{"formula": "a-InGaZnO4 (cooling rate 3 K/ps)", "case": "Ga atom (bonded to 4 O; 3.15 Å from the defect) at an O vacancy (charge +2; the missing O was bonded to 2 In and 1 Ga; nearest metals In at 2.5 Å, In at 2.6 Å, Ga at 2.6 Å, Ga at 3.2 Å and Zn at 3.2 Å)", "xc": "r²SCAN", "remark": "not checked against measurements; a learned potential made the glass; without the cell's charged background, about 0.2 eV higher per unit of positive charge; with the core hole its sign may differ", "Ga 1s XPS binding energy shift (initial-state approximation) referenced to the mean of all Ga sites in the defect-free film [eV]": 0.06, "initial-state gallium 1s core-electron binding energy minus that of the same atom without the defect [eV]": 0.18}